Relaxed structures from a DFT study of the etch step (*O)3SiF + H2O(g) → (*O)2SiF(OH) + *OH (H2O breaking the Si-O back bond; biaxially strained by -2%) on α-cristobalite SiO2(101) with 4.9 single silanols per nm²

They can include metastable forms, forms that only their symmetry keeps from distorting, and reference structures, such as a clean host or a free molecule. Many lattices were held, and may come from another functional. Learned potentials proposed many of the starting structures, and made any amorphous part.

A slab (1 F, 15 H, 63 O and 32 Si atoms), relaxed in r2SCAN+rVV10 with the first 40 atoms held:
111
Lattice="12.5996 0 0 -2.0113 12.438 0 0 0 20" pbc="T T F"
H 6.938 2.757 6
H 3.285 5.867 6
H -0.367 8.976 6
H 8.58 12.086 6
H 1.695 0.18 6.474
H 10.642 3.29 6.474
H 6.989 6.399 6.474
H 3.337 9.509 6.474
O 5.743 1.08 7.332
O 2.09 4.19 7.332
O 11.037 7.299 7.332
O 7.385 10.409 7.332
Si 6.457 2.491 7.355
Si 2.805 5.601 7.355
Si -0.848 8.71 7.355
Si 8.099 11.82 7.355
Si 2.209 0.289 7.843
O 9.081 0.508 7.774
Si 11.156 3.398 7.843
O 5.428 3.617 7.774
Si 7.503 6.507 7.843
O 1.776 6.727 7.774
Si 3.85 9.617 7.843
O 10.723 9.836 7.774
O 0 2.76 7.898
O 8.947 5.869 7.898
O 5.294 8.979 7.898
O 1.641 12.088 7.898
Si 5.127 0.017 8.345
O 2.335 1.803 8.29
Si 1.474 3.126 8.345
O 11.282 4.912 8.29
Si 10.421 6.236 8.345
O 7.629 8.022 8.29
Si 6.769 9.345 8.345
O 3.977 11.131 8.29
O 7.649 2.526 8.414
O 3.997 5.635 8.414
O 0.344 8.745 8.414
O 9.291 11.854 8.414
Si 8.927 1.672 8.884
O 10.222 2.623 8.913
Si 5.271 4.777 8.888
O 6.567 5.731 8.913
Si 1.618 7.887 8.89
O 2.914 8.84 8.914
Si 10.564 10.997 8.888
O -0.736 11.946 8.914
O 5.153 0.656 9.829
O 1.506 3.786 9.818
O 10.454 6.901 9.815
O 6.756 9.995 9.829
O 8.734 1.086 10.377
O 5.065 4.166 10.37
O 1.4 7.3 10.38
O 10.322 10.414 10.374
O 0.112 2.056 11.206
Si 0.817 3.514 11.244
O 8.999 5.207 11.185
Si 9.75 6.641 11.236
O 1.707 11.404 11.242
Si 4.459 0.405 11.258
O 5.358 8.31 11.278
Si 6.099 9.747 11.28
O 3.399 1.583 11.563
O -0.262 4.672 11.556
O 8.698 7.82 11.551
O 5.049 10.93 11.63
Si 9.266 1.294 11.895
Si 5.584 4.35 11.897
Si 1.914 7.446 11.912
Si 10.861 10.562 11.896
O -0.291 9.865 12.036
O 10.701 0.601 12.125
O 7.036 3.678 12.111
O 3.362 6.768 12.1
O 9.472 2.851 12.273
O 5.784 5.906 12.269
O 2.105 8.999 12.337
O -1.514 12.112 12.307
O 5.579 0.482 12.428
Si 12.232 1.037 12.379
O 1.938 3.594 12.412
Si 8.55 4.176 12.358
O 10.869 6.682 12.407
Si 4.878 7.24 12.406
O 7.247 9.824 12.417
Si 1.214 10.343 12.363
Si 3.221 2.671 12.756
Si -0.452 5.753 12.752
Si 8.514 8.882 12.765
Si 4.896 12.069 12.763
O 8.191 0.588 12.872
O 4.53 3.607 12.876
O 0.853 6.697 12.879
O 9.824 9.823 12.89
O -0.174 1.776 13.82
O 8.729 4.913 13.802
O 1.352 11.095 13.807
O 4.986 7.874 13.887
O 2.838 1.902 14.143
O 11.761 4.98 14.134
O 8.143 8.099 14.14
H 0.734 1.751 14.168
H -0.517 4.073 14.235
H 9.631 4.88 14.161
H 8.405 7.17 14.207
H 5.873 8.043 14.235
F 4.683 11.397 14.174
H 3.215 1.022 14.275
H 1.842 10.63 14.491

A slab (1 F, 15 H, 63 O and 32 Si atoms), relaxed in r2SCAN+rVV10 with the first 40 atoms held:
111
Lattice="12.5996 0 0 -2.0113 12.438 0 0 0 25" pbc="T T F"
H 6.938 2.757 6
H 3.285 5.867 6
H -0.367 8.976 6
H 8.58 12.086 6
H 1.695 0.18 6.474
H 10.642 3.29 6.474
H 6.989 6.399 6.474
H 3.337 9.509 6.474
O 5.743 1.08 7.332
O 2.09 4.19 7.332
O 11.037 7.299 7.332
O 7.385 10.409 7.332
Si 6.457 2.491 7.355
Si 2.805 5.601 7.355
Si -0.848 8.71 7.355
Si 8.099 11.82 7.355
Si 2.209 0.289 7.843
O 9.081 0.508 7.774
Si 11.156 3.398 7.843
O 5.428 3.617 7.774
Si 7.503 6.507 7.843
O 1.776 6.727 7.774
Si 3.85 9.617 7.843
O 10.723 9.836 7.774
O 0 2.76 7.898
O 8.947 5.869 7.898
O 5.294 8.979 7.898
O 1.641 12.088 7.898
Si 5.127 0.017 8.345
O 2.335 1.803 8.29
Si 1.474 3.126 8.345
O 11.282 4.912 8.29
Si 10.421 6.236 8.345
O 7.629 8.022 8.29
Si 6.769 9.345 8.345
O 3.977 11.131 8.29
O 7.649 2.526 8.414
O 3.997 5.635 8.414
O 0.344 8.745 8.414
O 9.291 11.854 8.414
Si 8.927 1.671 8.884
O 10.222 2.623 8.912
Si 5.272 4.777 8.888
O 6.567 5.731 8.912
Si 1.618 7.888 8.89
O 2.915 8.841 8.915
Si 10.564 10.997 8.887
O -0.736 11.945 8.914
O 5.154 0.656 9.829
O 1.507 3.786 9.818
O 10.455 6.901 9.815
O 6.756 9.994 9.83
O 8.734 1.085 10.377
O 5.065 4.166 10.37
O 1.401 7.303 10.381
O 10.32 10.414 10.373
O 0.113 2.054 11.206
Si 0.818 3.512 11.243
O 8.999 5.206 11.183
Si 9.749 6.639 11.234
O 1.708 11.403 11.24
Si 4.46 0.404 11.257
O 5.357 8.31 11.279
Si 6.099 9.745 11.281
O 8.697 7.819 11.549
O 3.399 1.581 11.561
O -0.261 4.672 11.555
O 5.051 10.93 11.631
Si 9.266 1.294 11.895
Si 5.583 4.349 11.897
Si 1.914 7.448 11.914
Si 10.86 10.561 11.895
O -0.292 9.864 12.033
O 10.701 0.601 12.127
O 7.036 3.678 12.112
O 3.361 6.77 12.102
O 9.472 2.851 12.273
O 5.781 5.905 12.271
O 2.104 9.001 12.34
O -1.514 12.111 12.306
O 5.58 0.481 12.427
Si 12.233 1.036 12.379
O 1.939 3.593 12.411
Si 8.55 4.176 12.357
O 10.868 6.68 12.405
Si 4.877 7.24 12.407
O 7.247 9.821 12.418
Si 1.213 10.345 12.361
Si 3.221 2.667 12.754
Si -0.452 5.752 12.751
Si 8.514 8.879 12.765
Si 4.897 12.069 12.764
O 8.191 0.589 12.872
O 4.529 3.604 12.875
O 0.852 6.698 12.878
O 9.825 9.82 12.889
O -0.171 1.775 13.819
O 8.73 4.916 13.8
O 1.348 11.103 13.803
O 4.987 7.875 13.888
O 2.837 1.897 14.14
O 11.761 4.978 14.132
O 8.146 8.094 14.14
H 0.737 1.753 14.165
H -0.519 4.07 14.233
H 9.632 4.881 14.16
H 8.403 7.163 14.202
H 5.873 8.044 14.236
F 4.685 11.398 14.176
H 3.204 1.011 14.263
H 1.823 10.635 14.495

A slab (1 F, 17 H, 64 O and 32 Si atoms), relaxed in r2SCAN+rVV10 with the first 40 atoms held:
114
Lattice="12.5996 0 0 -2.0113 12.438 0 0 0 25" pbc="T T F"
H 6.938 2.757 6
H 3.285 5.867 6
H -0.367 8.976 6
H 8.58 12.086 6
H 1.695 0.18 6.474
H 10.642 3.29 6.474
H 6.989 6.399 6.474
H 3.337 9.509 6.474
O 5.743 1.08 7.332
O 2.09 4.19 7.332
O 11.037 7.299 7.332
O 7.385 10.409 7.332
Si 6.457 2.491 7.355
Si 2.805 5.601 7.355
Si -0.848 8.71 7.355
Si 8.099 11.82 7.355
Si 2.209 0.289 7.843
O 9.081 0.508 7.774
Si 11.156 3.398 7.843
O 5.428 3.617 7.774
Si 7.503 6.507 7.843
O 1.776 6.727 7.774
Si 3.85 9.617 7.843
O 10.723 9.836 7.774
O 0 2.76 7.898
O 8.947 5.869 7.898
O 5.294 8.979 7.898
O 1.641 12.088 7.898
Si 5.127 0.017 8.345
O 2.335 1.803 8.29
Si 1.474 3.126 8.345
O 11.282 4.912 8.29
Si 10.421 6.236 8.345
O 7.629 8.022 8.29
Si 6.769 9.345 8.345
O 3.977 11.131 8.29
O 7.649 2.526 8.414
O 3.997 5.635 8.414
O 0.344 8.745 8.414
O 9.291 11.854 8.414
Si 8.923 1.666 8.888
O 10.221 2.619 8.912
Si 5.274 4.78 8.881
O 6.568 5.733 8.914
Si 1.619 7.889 8.89
O 2.916 8.838 8.915
Si 10.561 10.998 8.885
O -0.737 11.943 8.916
O 5.166 0.638 9.832
O 1.523 3.758 9.835
O 10.466 6.883 9.822
O 6.732 10.041 9.813
O 8.704 1.068 10.367
O 5.074 4.181 10.367
O 1.412 7.302 10.385
O 10.296 10.41 10.367
O 0.16 1.973 11.191
O 9.086 5.104 11.177
Si 9.781 6.565 11.239
O 5.327 8.353 11.192
O 1.679 11.365 11.213
Si 4.488 0.34 11.259
Si 0.853 3.434 11.26
Si 6.062 9.818 11.266
O 3.441 1.551 11.554
O -0.23 4.585 11.596
O 8.69 7.707 11.56
O 5.046 10.955 11.748
Si 9.255 1.177 11.888
Si 5.618 4.365 11.88
Si 1.913 7.447 11.92
Si 10.854 10.495 11.883
O 10.724 0.515 12.011
O -0.302 9.787 11.972
O 7.058 3.686 12.101
O 3.378 6.792 12.12
O 5.806 5.933 12.247
Si 12.229 0.958 12.342
O 9.459 2.735 12.307
Si 4.902 7.267 12.305
Si 8.596 4.094 12.356
O 10.903 6.623 12.406
O 2.091 8.988 12.378
O 7.246 9.76 12.379
Si 1.179 10.323 12.354
O -1.506 12.033 12.357
O 5.546 0.37 12.459
O 1.954 3.474 12.453
Si 3.302 2.63 12.749
Si 8.496 8.813 12.727
Si -0.421 5.696 12.762
O 8.28 0.403 12.88
O 4.562 3.633 12.862
O 0.882 6.644 12.874
O 9.823 9.728 12.867
Si 4.851 12.042 13.065
O -0.251 1.717 13.788
O 8.774 4.856 13.791
O 5.138 7.981 13.782
O 1.27 10.992 13.829
H 4.788 9.533 13.889
H 1.014 11.918 13.921
H 6.068 7.927 14.085
O 8.071 8.041 14.11
O 4.647 10.516 14.075
O 3.082 1.844 14.171
H -0.515 4.019 14.232
H 9.674 4.824 14.155
O -0.799 4.941 14.159
H 8.405 7.138 14.211
H 0.579 1.584 14.261
F 6.607 0.259 14.579
H 3.876 1.73 14.706
H 4.438 10.702 14.999

A slab (1 F, 17 H, 64 O and 32 Si atoms), relaxed in r2SCAN+rVV10 with the first 40 atoms held:
114
Lattice="12.5996 0 0 -2.0113 12.438 0 0 0 25" pbc="T T F"
H 6.938 2.757 6
H 3.285 5.867 6
H -0.367 8.976 6
H 8.58 12.086 6
H 1.695 0.18 6.474
H 10.642 3.29 6.474
H 6.989 6.399 6.474
H 3.337 9.509 6.474
O 5.743 1.08 7.332
O 2.09 4.19 7.332
O 11.037 7.299 7.332
O 7.385 10.409 7.332
Si 6.457 2.491 7.355
Si 2.805 5.601 7.355
Si -0.848 8.71 7.355
Si 8.099 11.82 7.355
Si 2.209 0.289 7.843
O 9.081 0.508 7.774
Si 11.156 3.398 7.843
O 5.428 3.617 7.774
Si 7.503 6.507 7.843
O 1.776 6.727 7.774
Si 3.85 9.617 7.843
O 10.723 9.836 7.774
O 0 2.76 7.898
O 8.947 5.869 7.898
O 5.294 8.979 7.898
O 1.641 12.088 7.898
Si 5.127 0.017 8.345
O 2.335 1.803 8.29
Si 1.474 3.126 8.345
O 11.282 4.912 8.29
Si 10.421 6.236 8.345
O 7.629 8.022 8.29
Si 6.769 9.345 8.345
O 3.977 11.131 8.29
O 7.649 2.526 8.414
O 3.997 5.635 8.414
O 0.344 8.745 8.414
O 9.291 11.854 8.414
Si 8.923 1.667 8.893
O 10.22 2.62 8.912
Si 5.274 4.779 8.886
O 6.569 5.731 8.911
Si 1.618 7.887 8.884
O 2.913 8.84 8.915
Si 10.567 10.998 8.888
O -0.734 11.948 8.916
O 5.115 0.668 9.827
O 1.49 3.787 9.816
O 10.451 6.906 9.814
O 6.771 10.017 9.812
O 8.712 1.093 10.393
O 5.084 4.176 10.374
O 1.39 7.279 10.362
O 10.372 10.413 10.384
O 0.025 2.097 11.203
Si 0.76 3.539 11.224
O 8.95 5.27 11.203
Si 9.738 6.685 11.236
O 5.484 8.199 11.199
Si 6.077 9.714 11.234
Si 4.455 0.524 11.281
O 1.805 11.487 11.445
O 3.304 1.644 11.516
O -0.301 4.721 11.511
O 8.71 7.886 11.537
O 4.888 10.772 11.501
Si 9.228 1.333 11.909
Si 5.59 4.345 11.906
Si 1.928 7.436 11.882
Si 10.866 10.609 11.916
O 3.385 6.77 12.047
O 7.038 3.663 12.139
O -0.275 9.946 12.146
O 10.647 0.611 12.166
O 9.495 2.902 12.212
O 5.797 5.881 12.331
O 2.109 8.993 12.283
O -1.543 12.168 12.299
O 5.551 0.861 12.413
Si 12.176 1.073 12.383
O 1.862 3.624 12.41
Si 8.548 4.204 12.358
O 10.862 6.722 12.407
Si 4.906 7.229 12.361
O 7.205 9.857 12.395
Si 1.26 10.35 12.44
H 4.619 10.759 12.439
Si 3.167 2.727 12.725
Si -0.46 5.782 12.728
Si 8.488 8.944 12.748
O 4.493 3.631 12.854
O 0.865 6.702 12.861
O 9.802 9.884 12.893
O 8.164 0.727 12.96
Si 6.676 0.569 13.515
O -0.21 1.813 13.823
O 8.738 4.908 13.816
O 4.963 7.954 13.807
O 1.509 10.955 13.951
O 2.804 2.013 14.147
O 11.763 4.996 14.106
O 8.123 8.156 14.125
O 4.466 11.502 14.106
H 0.692 1.761 14.178
H -0.514 4.087 14.198
H 9.647 4.885 14.158
H 8.396 7.231 14.198
H 5.841 8.148 14.163
H 3.552 11.256 14.324
H 3.514 1.596 14.644
F 6.431 1.614 14.678
H 1.138 10.446 14.678

A slab (1 F, 17 H, 64 O and 32 Si atoms), relaxed in r2SCAN+rVV10 with the first 40 atoms held:
114
Lattice="12.5996 0 0 -2.0113 12.438 0 0 0 25" pbc="T T F"
H 6.938 2.757 6
H 3.285 5.867 6
H -0.367 8.976 6
H 8.58 12.086 6
H 1.695 0.18 6.474
H 10.642 3.29 6.474
H 6.989 6.399 6.474
H 3.337 9.509 6.474
O 5.743 1.08 7.332
O 2.09 4.19 7.332
O 11.037 7.299 7.332
O 7.385 10.409 7.332
Si 6.457 2.491 7.355
Si 2.805 5.601 7.355
Si -0.848 8.71 7.355
Si 8.099 11.82 7.355
Si 2.209 0.289 7.843
O 9.081 0.508 7.774
Si 11.156 3.398 7.843
O 5.428 3.617 7.774
Si 7.503 6.507 7.843
O 1.776 6.727 7.774
Si 3.85 9.617 7.843
O 10.723 9.836 7.774
O 0 2.76 7.898
O 8.947 5.869 7.898
O 5.294 8.979 7.898
O 1.641 12.088 7.898
Si 5.127 0.017 8.345
O 2.335 1.803 8.29
Si 1.474 3.126 8.345
O 11.282 4.912 8.29
Si 10.421 6.236 8.345
O 7.629 8.022 8.29
Si 6.769 9.345 8.345
O 3.977 11.131 8.29
O 7.649 2.526 8.414
O 3.997 5.635 8.414
O 0.344 8.745 8.414
O 9.291 11.854 8.414
Si 8.928 1.672 8.881
O 10.222 2.624 8.912
Si 5.271 4.778 8.89
O 6.566 5.732 8.912
Si 1.617 7.887 8.888
O 2.917 8.837 8.915
Si 10.564 10.996 8.889
O -0.736 11.945 8.914
O 5.161 0.65 9.832
O 1.509 3.786 9.819
O 10.456 6.903 9.814
O 6.751 9.992 9.832
O 8.739 1.083 10.372
O 5.068 4.18 10.378
O 1.389 7.289 10.371
O 10.318 10.413 10.375
O 0.123 2.047 11.202
Si 0.824 3.506 11.245
O 8.988 5.214 11.177
Si 9.749 6.642 11.232
O 1.714 11.392 11.24
Si 4.462 0.391 11.258
O 5.36 8.309 11.291
Si 6.103 9.747 11.286
O 8.699 7.823 11.547
O 3.405 1.575 11.554
O -0.258 4.661 11.56
O 5.055 10.927 11.65
Si 9.28 1.306 11.884
Si 5.58 4.347 11.91
Si 1.9 7.444 11.901
Si 10.87 10.553 11.895
O -0.285 9.855 12.021
O 10.708 0.605 12.121
O 7.037 3.685 12.119
O 3.349 6.758 12.084
O 9.483 2.864 12.255
O 5.769 5.905 12.304
O 2.11 8.991 12.321
O -1.51 12.104 12.309
O 5.582 0.476 12.433
Si 12.242 1.03 12.377
O 1.945 3.581 12.414
Si 8.553 4.183 12.353
O 10.866 6.672 12.404
Si 4.856 7.233 12.397
O 7.25 9.823 12.423
Si 1.217 10.343 12.381
Si 3.223 2.648 12.757
Si -0.454 5.745 12.751
Si 8.518 8.879 12.766
Si 4.911 12.089 12.761
O 8.199 0.614 12.862
O 4.529 3.592 12.881
O 0.849 6.691 12.875
O 9.83 9.815 12.892
O -0.167 1.774 13.816
O 8.741 4.916 13.798
O 1.368 11.056 13.822
O 4.931 7.89 13.888
O 2.846 1.863 14.134
O 11.755 4.974 14.133
O 8.129 8.089 14.133
H 3.176 0.958 14.234
H 0.737 1.74 14.172
H -0.521 4.068 14.239
H 9.645 4.881 14.154
H 8.416 7.168 14.21
H 5.821 8.024 14.247
F 4.754 11.441 14.197
H 1.897 10.523 14.478
H 3.44 8.949 14.851
O 2.96 9.597 15.393
H 3.644 10.239 15.615

A slab (1 F, 17 H, 64 O and 32 Si atoms), relaxed in r2SCAN+rVV10 with the first 40 atoms held:
114
Lattice="12.5996 0 0 -2.0113 12.438 0 0 0 25" pbc="T T F"
H 6.938 2.757 6
H 3.285 5.867 6
H -0.367 8.976 6
H 8.58 12.086 6
H 1.695 0.18 6.474
H 10.642 3.29 6.474
H 6.989 6.399 6.474
H 3.337 9.509 6.474
O 5.743 1.08 7.332
O 2.09 4.19 7.332
O 11.037 7.299 7.332
O 7.385 10.409 7.332
Si 6.457 2.491 7.355
Si 2.805 5.601 7.355
Si -0.848 8.71 7.355
Si 8.099 11.82 7.355
Si 2.209 0.289 7.843
O 9.081 0.508 7.774
Si 11.156 3.398 7.843
O 5.428 3.617 7.774
Si 7.503 6.507 7.843
O 1.776 6.727 7.774
Si 3.85 9.617 7.843
O 10.723 9.836 7.774
O 0 2.76 7.898
O 8.947 5.869 7.898
O 5.294 8.979 7.898
O 1.641 12.088 7.898
Si 5.127 0.017 8.345
O 2.335 1.803 8.29
Si 1.474 3.126 8.345
O 11.282 4.912 8.29
Si 10.421 6.236 8.345
O 7.629 8.022 8.29
Si 6.769 9.345 8.345
O 3.977 11.131 8.29
O 7.649 2.526 8.414
O 3.997 5.635 8.414
O 0.344 8.745 8.414
O 9.291 11.854 8.414
Si 8.93 1.672 8.885
O 10.223 2.625 8.912
Si 5.272 4.778 8.889
O 6.566 5.732 8.911
Si 1.618 7.884 8.885
O 2.911 8.843 8.916
Si 10.563 10.997 8.886
O -0.734 11.943 8.916
O 5.107 0.638 9.844
O 1.509 3.81 9.802
O 10.464 6.909 9.81
O 6.76 10.004 9.826
O 8.758 1.086 10.382
O 5.081 4.168 10.373
O 1.403 7.256 10.357
O 10.317 10.411 10.37
O 0.185 2.051 11.205
Si 0.838 3.532 11.233
O 9.013 5.215 11.176
Si 9.763 6.648 11.231
Si 4.473 0.457 11.316
O 5.347 8.337 11.269
Si 6.109 9.759 11.281
O 1.724 11.457 11.41
O -0.277 4.661 11.542
O 8.711 7.826 11.546
O 5.075 10.952 11.645
O 3.435 1.642 11.652
Si 9.321 1.307 11.889
Si 5.615 4.379 11.893
Si 1.933 7.408 11.88
Si 10.874 10.551 11.885
O -0.287 9.824 12
O 10.76 0.624 12.117
O 7.06 3.689 12.111
O 3.386 6.741 12.071
O 5.835 5.941 12.23
O 9.506 2.866 12.26
O 2.124 8.968 12.263
O -1.474 12.094 12.297
O 5.652 0.547 12.427
Si 12.299 1.036 12.38
O 1.966 3.679 12.377
Si 8.575 4.184 12.351
O 10.883 6.685 12.402
Si 4.89 7.246 12.385
O 7.259 9.821 12.417
Si 1.211 10.288 12.387
Si -0.443 5.745 12.739
Si 3.232 2.77 12.815
Si 8.527 8.881 12.765
Si 4.948 12.107 12.761
O 8.263 0.596 12.882
O 4.563 3.684 12.902
O 0.871 6.679 12.86
O 9.839 9.822 12.891
O -0.094 1.77 13.817
O 8.76 4.918 13.796
O 4.977 7.87 13.873
O 1.316 10.853 13.921
O 11.771 4.982 14.127
O 8.163 8.093 14.138
H 0.824 1.787 14.152
O 2.795 2.134 14.229
H 9.665 4.882 14.151
H 8.415 7.16 14.194
H 5.859 8.033 14.233
F 4.719 11.47 14.191
H -0.478 4.089 14.253
H 1.207 10.19 14.611
H 3.431 1.572 14.751
H 2.192 12.129 14.901
O 4.357 0.452 15.49
H 5.313 0.546 15.54

A slab (1 F, 17 H, 64 O and 32 Si atoms), relaxed in r2SCAN+rVV10 with the first 40 atoms held:
114
Lattice="12.5996 0 0 -2.0113 12.438 0 0 0 25" pbc="T T F"
H 6.938 2.757 6
H 3.285 5.867 6
H -0.367 8.976 6
H 8.58 12.086 6
H 1.695 0.18 6.474
H 10.642 3.29 6.474
H 6.989 6.399 6.474
H 3.337 9.509 6.474
O 5.743 1.08 7.332
O 2.09 4.19 7.332
O 11.037 7.299 7.332
O 7.385 10.409 7.332
Si 6.457 2.491 7.355
Si 2.805 5.601 7.355
Si -0.848 8.71 7.355
Si 8.099 11.82 7.355
Si 2.209 0.289 7.843
O 9.081 0.508 7.774
Si 11.156 3.398 7.843
O 5.428 3.617 7.774
Si 7.503 6.507 7.843
O 1.776 6.727 7.774
Si 3.85 9.617 7.843
O 10.723 9.836 7.774
O 0 2.76 7.898
O 8.947 5.869 7.898
O 5.294 8.979 7.898
O 1.641 12.088 7.898
Si 5.127 0.017 8.345
O 2.335 1.803 8.29
Si 1.474 3.126 8.345
O 11.282 4.912 8.29
Si 10.421 6.236 8.345
O 7.629 8.022 8.29
Si 6.769 9.345 8.345
O 3.977 11.131 8.29
O 7.649 2.526 8.414
O 3.997 5.635 8.414
O 0.344 8.745 8.414
O 9.291 11.854 8.414
Si 8.928 1.671 8.88
O 10.222 2.624 8.912
Si 5.271 4.777 8.889
O 6.566 5.731 8.913
Si 1.616 7.887 8.886
O 2.915 8.837 8.916
Si 10.566 10.998 8.885
O -0.735 11.947 8.913
O 5.172 0.653 9.831
O 1.524 3.797 9.812
O 10.43 6.899 9.82
O 6.753 9.976 9.84
O 8.747 1.058 10.363
O 5.063 4.168 10.372
O 1.37 7.289 10.365
O 10.336 10.414 10.37
O 0.146 2.053 11.181
Si 0.845 3.512 11.239
O 9.007 5.221 11.232
O 1.774 11.373 11.247
Si 4.495 0.385 11.263
Si 9.762 6.652 11.266
O 5.38 8.289 11.321
Si 6.138 9.715 11.308
O 3.422 1.546 11.578
O -0.237 4.66 11.565
O 8.726 7.835 11.62
O 5.078 10.892 11.682
Si 9.317 1.286 11.863
Si 5.604 4.323 11.895
Si 1.923 7.412 11.881
Si -1.683 10.572 11.875
O 3.369 6.71 12.002
O -0.245 9.851 11.99
O 10.749 0.583 12.087
O 7.054 3.637 12.066
O 9.515 2.844 12.214
Si 12.277 1.029 12.35
O 5.796 5.875 12.298
O 2.151 8.958 12.314
O -1.44 12.124 12.271
O 5.625 0.473 12.43
O 1.971 3.576 12.404
Si 8.56 4.146 12.362
O 10.912 6.681 12.403
Si 4.863 7.189 12.4
O 7.286 9.813 12.436
Si 1.259 10.308 12.356
Si 3.243 2.645 12.759
Si -0.426 5.741 12.761
Si 8.585 8.922 12.824
Si 4.954 12.084 12.753
O 8.251 0.589 12.86
O 4.559 3.571 12.878
O 0.89 6.676 12.883
O 9.885 9.876 12.895
O -0.15 1.765 13.795
O 8.659 4.779 13.847
O 1.393 11.021 13.813
O 5.003 7.747 13.911
O 2.854 1.88 14.148
O -0.795 4.971 14.146
H 0.755 1.751 14.15
H -0.544 4.039 14.21
H 9.544 4.963 14.19
F 4.776 11.465 14.215
H 3.194 0.982 14.26
O 8.438 8.238 14.277
H 4.311 8.307 14.304
H 7.692 7.645 14.416
H 1.857 10.483 14.481
H 3.894 10.23 15.211
O 3.242 9.514 15.28
H 3.214 9.259 16.208

A slab (1 F, 17 H, 64 O and 32 Si atoms), relaxed in r2SCAN+rVV10 with the first 40 atoms held:
114
Lattice="12.5996 0 0 -2.0113 12.438 0 0 0 25" pbc="T T F"
H 6.938 2.757 6
H 3.285 5.867 6
H -0.367 8.976 6
H 8.58 12.086 6
H 1.695 0.18 6.474
H 10.642 3.29 6.474
H 6.989 6.399 6.474
H 3.337 9.509 6.474
O 5.743 1.08 7.332
O 2.09 4.19 7.332
O 11.037 7.299 7.332
O 7.385 10.409 7.332
Si 6.457 2.491 7.355
Si 2.805 5.601 7.355
Si -0.848 8.71 7.355
Si 8.099 11.82 7.355
Si 2.209 0.289 7.843
O 9.081 0.508 7.774
Si 11.156 3.398 7.843
O 5.428 3.617 7.774
Si 7.503 6.507 7.843
O 1.776 6.727 7.774
Si 3.85 9.617 7.843
O 10.723 9.836 7.774
O 0 2.76 7.898
O 8.947 5.869 7.898
O 5.294 8.979 7.898
O 1.641 12.088 7.898
Si 5.127 0.017 8.345
O 2.335 1.803 8.29
Si 1.474 3.126 8.345
O 11.282 4.912 8.29
Si 10.421 6.236 8.345
O 7.629 8.022 8.29
Si 6.769 9.345 8.345
O 3.977 11.131 8.29
O 7.649 2.526 8.414
O 3.997 5.635 8.414
O 0.344 8.745 8.414
O 9.291 11.854 8.414
Si 8.928 1.673 8.881
O 10.222 2.624 8.913
Si 5.271 4.778 8.89
O 6.566 5.732 8.912
Si 1.617 7.887 8.888
O 2.916 8.837 8.915
Si 10.563 10.996 8.889
O -0.737 11.945 8.914
O 5.161 0.65 9.832
O 1.508 3.785 9.819
O 10.455 6.902 9.814
O 6.752 9.993 9.831
O 8.738 1.085 10.373
O 5.067 4.18 10.378
O 1.39 7.289 10.372
O 10.317 10.414 10.376
O 0.119 2.047 11.203
Si 0.822 3.506 11.245
O 8.986 5.213 11.177
Si 9.747 6.641 11.232
O 1.71 11.393 11.237
Si 4.46 0.391 11.257
O 5.359 8.309 11.287
Si 6.101 9.747 11.284
O 8.696 7.822 11.546
O 3.404 1.576 11.55
O -0.26 4.662 11.558
O 5.054 10.929 11.646
Si 9.275 1.306 11.886
Si 5.577 4.348 11.91
Si 1.898 7.445 11.903
Si 10.867 10.554 11.897
O -0.287 9.858 12.024
O 10.704 0.606 12.124
O 7.034 3.686 12.122
O 3.348 6.761 12.09
O 9.479 2.864 12.258
O 5.766 5.905 12.305
O 2.108 8.993 12.32
O -1.515 12.104 12.312
O 5.578 0.475 12.433
Si 12.238 1.032 12.379
O 1.942 3.58 12.414
Si 8.55 4.183 12.354
O 10.863 6.671 12.405
Si 4.856 7.236 12.396
O 7.248 9.823 12.421
Si 1.216 10.345 12.38
Si 3.221 2.647 12.755
Si -0.456 5.745 12.751
Si 8.515 8.879 12.765
Si 4.907 12.086 12.761
O 8.193 0.613 12.862
O 4.526 3.592 12.88
O 0.846 6.693 12.875
O 9.828 9.813 12.892
O -0.17 1.776 13.817
O 8.738 4.918 13.799
O 1.371 11.061 13.82
O 4.939 7.897 13.885
O 2.843 1.859 14.13
O 11.755 4.971 14.132
O 8.121 8.088 14.131
H 3.174 0.954 14.23
H 0.736 1.745 14.169
H -0.525 4.062 14.231
H 9.643 4.884 14.152
H 8.406 7.166 14.207
H 5.834 8.032 14.235
F 4.748 11.433 14.193
H 1.902 10.526 14.473
H 3.469 8.965 14.827
O 2.947 9.57 15.382
H 3.605 10.199 15.697
